fluorite-type LuH2 in Fm-3m by DFT-PBE → density of states within about 0.2 eV of the Fermi energy 0.193 states/eV per atom, mean Fermi velocity ⟨v_F⟩ 7.246 10⁵ m/s, isotropic shear modulus μ (Hill approximation) 61.88 GPa, Young's modulus (Voigt–Reuss–Hill average) 151.6 GPa, elastic stiffness constant C11 149.3 GPa, elastic stiffness constant C12 63.18 GPa
LaCu2PS2 in I4/mmm, #139 by DFT-PBEsol → density of states within about 0.2 eV of the Fermi energy 1.312 states/eV per atom
BaHfInSi2 in Cmmm, #65, lattice parameters set to BaHfInGe2 values by DFT-PBEsol → density of states within about 0.2 eV of the Fermi energy 0.417 states/eV per atom
ZrWN2 in P4/mmm, #123 by r2SCAN+rVV10 → density of states within about 0.2 eV of the Fermi energy 0.514 states/eV per atom, mean Fermi velocity ⟨v_F⟩ 5.955 10⁵ m/s
Sr2TiNbO6 in P4/mmm, #123 by DFT-PBEsol → density of states within about 0.2 eV of the Fermi energy 0.209 states/eV per atom, isotropic shear modulus μ (Hill approximation) 103.3 GPa, Young's modulus (Voigt–Reuss–Hill average) 261.3 GPa, elastic stiffness constant C11 315.6 GPa, elastic stiffness constant C12 141.3 GPa, elastic stiffness constant C13 97.15 GPa
NaZn2 in P6/mmm, #191, at 8 GPa by DFT (LDA) → density of states within about 0.2 eV of the Fermi energy 0.269 states/eV per atom
CoNiSi2 in Pmc21, #26 by DFT-PBEsol → density of states within about 0.2 eV of the Fermi energy 0.336 states/eV per atom
In3PSb2 in I4/mmm, #139, +1.6% strain along [100], no Poisson relaxation by DFT-PBE → density of states within about 0.2 eV of the Fermi energy 0.627 states/eV per atom, strain energy 1.511 meV per atom, axial stress under uniaxial loading (tensile positive) 1.099 GPa
TiMo in Pmm2, #25 by DFT-r2SCAN → density of states within about 0.2 eV of the Fermi energy 1.037 states/eV per atom
Mn2FeNi3 in Pmmm, -3% uniaxial strain along [100] by vdW-DF-cx → density of states within about 0.2 eV of the Fermi energy 1.260 states/eV per atom, spin polarisation in the vicinity of the Fermi level 19.11 %, maximum local spin moment 2.315 Bohr magnetons
NbWS4, sheet by GFN1-xTB (tight binding) → density of states within about 0.2 eV of the Fermi energy 0.770 states/eV per atom
FeTi2S4 in C2/m, +3% biaxial strain in the (001) plane, other dimensions held by DFT-PBEsol (remark: doubtful: the average over energy may be far from the value at the Fermi level itself, and can even change the other way) → density of states within about 0.2 eV of the Fermi energy 0.619 states/eV per atom
Li in P63/mmc, #194 by vdW-DF-C09 → density of states within about 0.2 eV of the Fermi energy 0.486 states/eV per atom, mean Fermi velocity ⟨v_F⟩ 7.718 10⁵ m/s
Ti2ZrS3Se3 in P3m1, #156, [1-100] axis strained uniaxially by +3% by rev-vdW-DF2 (remark: doubtful) → density of states within about 0.2 eV of the Fermi energy 0.214 states/eV per atom
Sr2BiNbO6 in P4/mmm by RPBE → density of states within about 0.2 eV of the Fermi energy 0.131 states/eV per atom
CuO in P42/mmc, #131, [001] axis strained uniaxially by +2.4% by DFT (LDA) → density of states within about 0.2 eV of the Fermi energy 0.544 states/eV per atom, mean Fermi velocity ⟨v_F⟩ 3.081 10⁵ m/s, strain energy 4.588 meV per atom, axial stress under uniaxial loading (tensile positive) 5.891 GPa
RuCo5 in P2/m, #10 by DFT (LDA) → density of states within about 0.2 eV of the Fermi energy 1.579 states/eV per atom, spin polarisation in the vicinity of the Fermi level -29.25 %, maximum local spin moment 1.604 Bohr magnetons
TiTaC2 in R-3m, #166, lattice parameters set to HfTaC2 values by DFT-PBEsol → density of states within about 0.2 eV of the Fermi energy 0.330 states/eV per atom, mean Fermi velocity ⟨v_F⟩ 6.293 10⁵ m/s
CuNiO4, sheet, +2% biaxial strain in its plane by DFT-PBEsol → density of states within about 0.2 eV of the Fermi energy 0.533 states/eV per atom, spin polarisation in the vicinity of the Fermi level 50.69 %, maximum local spin moment 0.267 Bohr magnetons, strain energy 7.397 meV per atom, average in-plane stress (tensile positive) 2.705 N/m
rock-salt ScN in Fm-3m by DFT (LDA) → density of states within about 0.2 eV of the Fermi energy 0.035 states/eV per atom, isotropic shear modulus μ (Hill approximation) 172.2 GPa, Young's modulus (Voigt–Reuss–Hill average) 409.9 GPa, elastic stiffness constant C11 445.9 GPa, elastic stiffness constant C12 108.0 GPa, elastic stiffness constant C44 174.4 GPa
CoPt2Si6 in I4/mmm, +6.75% shear strain between [100] and [001] by DFT-PBEsol → density of states within about 0.2 eV of the Fermi energy 0.181 states/eV per atom, strain energy 11.79 meV per atom, σ_shear 3.787 GPa
rutile-type RhO2 by DFT-PBE → density of states within about 0.2 eV of the Fermi energy 0.654 states/eV per atom
1T-NbSe2 in P-3m1, #164, -1% equibiaxial strain in (0001) by DFT (LDA) → density of states within about 0.2 eV of the Fermi energy 0.534 states/eV per atom, mean Fermi velocity ⟨v_F⟩ 5.325 10⁵ m/s
MgReSbBi in I4/mmm, #139, lattice parameters set to LiReSbBi values by DFT-r2SCAN (remark: doubtful) → density of states within about 0.2 eV of the Fermi energy 0.705 states/eV per atom